[the Bethe-Salpeter equation for an X-ray absorption spectrum (on r2SCAN's bands)] xenotime holmium phosphate: σ_abs at the first P K-edge XAS peak (BSE) = 0.76 Mb
[the Bethe-Salpeter equation for an X-ray absorption spectrum (on r2SCAN's bands)] GaSr₂GeP in P2₁/m, no. 11: σ_abs at the first P K-edge XAS peak (BSE) = 0.16 Mb
[the Bethe-Salpeter equation for an X-ray absorption spectrum (on r2SCAN's bands)] GaMg₂PN₄ in Pmn2₁, no. 31: σ_abs at the first P K-edge XAS peak (BSE) = 0.51 Mb
[the Bethe-Salpeter equation for an X-ray absorption spectrum (on r2SCAN's bands)] SbPOF₈ in P2₁/c, no. 14: σ_abs at the first P K-edge XAS peak (BSE) = 1.31 Mb
[the Bethe-Salpeter equation for an X-ray absorption spectrum (on r2SCAN's bands)] AgPS3 in C2/m: σ_abs at the first P K-edge XAS peak (BSE) = 0.53 Mb